Computed values

compound & space group & theory & result & experiment \\
\hline
rhombohedral copper gallium ditelluride & No. 160 & PBEsol & volumetric mass density 5.993 g/cm^3; ⟨d$_{NN}$⟩ 2.547 Å; unit-cell parameter a 4.249 Å; unit-cell parameter c 20.65 Å; shortest distance between copper and a neighbouring atom 2.518 Å & CuGaTe2 (chalcopyrite, I-42d): density = 5.99 g/cm³ \\
tetragonal Mo$_{6}$PtNi & No. 123 & PBEsol & volumetric mass density 11.82 g/cm^3; ⟨d$_{NN}$⟩ 2.708 Å; unit-cell parameter a 3.889 Å; unit-cell parameter c 7.704 Å; avg. 1NN shell distance (Mo site) 2.824 Å & - \\